Simulation summary

At the r2SCAN+rVV10 level, a hexagonal Co(0001)/cubic NbN(100) junction shows a work of separation (WoS) of 2.69 J m-2, a shortest nearest-neighbour distance across the interface of 2.51 Å and a ΔΦ (Co relative to NbN) of 1.83 eV.